Calculated properties

r²SCAN and r²SCAN+rVV10 predicts that Tl2O in R-3m has an electronic permittivity of 12.4, an ionic permittivity of 15.0, a refractive index of 3.52, a birefringence of 0.238, a reflectance below the gap of 0.311 and an electronic polarisability of 12.8 Å³ per formula unit.
r²SCAN predicts that FeGeS in P21/c has an electronic permittivity of 21.1, an ionic permittivity of 12.7, a refractive index of 4.59, a birefringence of 0.408, a reflectance below the gap of 0.413 and an electronic polarisability of 8.72 Å³ per formula unit.
PBEsol+U predicts that KCu2H3P2O8F2 in C2/m (remark: has imaginary modes) has an electronic permittivity of 2.84, a refractive index of 1.69, a birefringence of 0.113, a reflectance below the gap of 0.065, an electronic polarisability of 18.0 Å³ per formula unit and a highest polar longitudinal frequency of 3607 cm-1.
HSE06 predicts that AgCuFe2O4 in P-6m2 has an electronic permittivity of 6.15, a refractive index of 2.48, a birefringence of 0.165, a reflectance below the gap of 0.181 and an electronic polarisability of 14.4 Å³ per formula unit.
HSE06 gives BaMn(SO4)2 in P321 an electronic permittivity of 2.56, a refractive index of 1.60, a birefringence of 0.007, a reflectance below the gap of 0.053 and an electronic polarisability of 14.1 Å³ per formula unit.
HSE06 predicts that WMo2Se2S4 in P3m1 has an electronic permittivity of 10.9, a refractive index of 3.31, a birefringence of 1.496, a reflectance below the gap of 0.287 and an electronic polarisability of 32.1 Å³ per formula unit.
HSE06 predicts that hexagonal perovskite BaNiO3 has an electronic permittivity of 5.26, a refractive index of 2.29, a birefringence of 0.725, a reflectance below the gap of 0.154 and an electronic polarisability of 9.25 Å³ per formula unit.
HSE06 predicts that AgSnTeO6 in C2/c has an electronic permittivity of 4.92, a refractive index of 2.22, a birefringence of 0.276, a reflectance below the gap of 0.143 and an electronic polarisability of 15.8 Å³ per formula unit.